m-HfO<sub>2</sub>, S<sub>O</sub> center, charge +3, spin 1/2, on the O site with 3 Hf at a mean 2.08 Å, about C1 symmetry, nucleus: O with 3 Hf at 2.06 to 2.15 Å, 2.53 Å from the atom with the most spin; HSE06 (remark: this charge is never the stable one); site-projected net spin of p character (PAW sphere) 0.072 electrons
GaInO<sub>4</sub>Zn (space group P2/m), N<sub>O</sub> center, Ga and Zn ordered in rows, charge 0, spin 1/2, on the O site with 2 Ga and 2 Zn at a mean 2.03 Å, about Cs symmetry, nucleus: N with 2 Ga at 1.92 Å and 1 Zn at 1.98 Å, part of the defect and with the most spin; HSE06; site-projected net spin of p character (PAW sphere) 0.548 electrons
α-quartz O<sub>2</sub>Si, B<sub>Si</sub>-As<sub>Si</sub> associate, charge -1, spin 1/2, about C1 symmetry, nucleus: O with 1 B at 1.46 Å and 1 Si at 1.60 Å, 3.9 Å from the atom with the most spin; HSE06 (remark: this charge is never the stable one); site-projected net spin of p character (PAW sphere) 0.023 electrons
anatase TiO2 (space group I41/amd), Al on Ti's site, charge 0, spin 1/2, about Cs symmetry, nucleus: O with 1 Al at 1.94 Å and 2 Ti at 2.07 to 2.28 Å, with the most spin; HSE06 (remark: a lower, rearranged state exists); site-projected net spin of p character (PAW sphere) 0.700 electrons